crystal, space group, system, functional, remark, result
Ru2Nb2C3 (ruthenium niobium carbide), C2/m, -, DFT (r2SCAN), -, mean distance from the Ru site to its 4 nearest neighbours 2.050 Å
titanium diselenide, R-3m, -, DFT-LDA, doubtful: it includes the strain energy of another functional's geometry, energy of formation -1.1 eV/atom
BaLa5Se8 (barium lanthanum selenide), I-4, same cell size and shape as BaLa5S8, DFT-LDA, -, density of states within about 0.4 eV of the Fermi level 0.537 states/eV per atom
Au4Ge (gold germanide), P4/nbm, -, PBEsol+SOC, -, density of states within about 0.2 eV of the Fermi level 0.256 states/eV per atom
NiVO4 (nickel vanadium oxide), Imma, "(001) plane strained biaxially by +2.4%, remaining dimensions unchanged", PBEsol+DMFT, -, computed band gap 0.0 eV
intermetallic Co2Ga3, P-3m1, uniaxially strained by +2% along [0001], DFT (PBEsol), -, "density of states within about 0.2 eV of the Fermi level 0.843 states/eV per atom; energy relative to the unstrained cell 4.482 meV/atom; uniaxial stress, positive in tension 5.271 GPa"
BeMg6Te7 (beryllium magnesium telluride), R3, -, DFT (PBEsol), -, energy of formation -0.7 eV/atom
intermetallic Ir4MgZnHf2, I4/mmm, same cell size and shape as Ir4MgZnAl2, DFT (PBEsol), -, density of states within about 0.2 eV of the Fermi level 0.171 states/eV per atom
Hg4STe3, P-43m, under biaxial strain of +0.75% in the (001) plane, SevenNet-l3i5+D3(BJ) (machine-learned potential), -, volume 33 Å³/atom
WMoIr2Co4, Amm2, -0.5% biaxial strain in the (001) plane, DFT (PBEsol), -, volume 12 Å³/atom
titanium monoselenide, Pnma, -, PBEsol+DMFT, -, largest lasting moment of a d shell in the paramagnet 0.238 μB; largest instantaneous moment of a d shell 1.636 μB; mass enhancement of the quasiparticles 1.352
Pb4AtI7, Cm, -, DFT-LDA, -, hole mass (harmonic mean over directions) 0.525 m_e
Cr6InSi, Pm-3, -, PET-OMat-S (machine-learned potential), without LO-TO splitting, top optical phonon 371 cm-1
intermetallic RuPd5, C2/m, -, SOGGA, -, volume 14 Å³/atom
TaCo2, Fd-3m, -, PBEsol+DMFT, -, largest lasting moment of a d shell in the paramagnet 0.243 μB; largest instantaneous moment of a d shell 1.478 μB; mass enhancement of the quasiparticles 1.371
dicobalt carbide, Pnnm, uniaxially strained by -0.8% along [001], DFT (r2SCAN), -, "density of states within about 0.2 eV of the Fermi level 0.893 states/eV per atom; energy relative to the unstrained cell 0.589 meV/atom; uniaxial stress, positive in tension -2.666 GPa"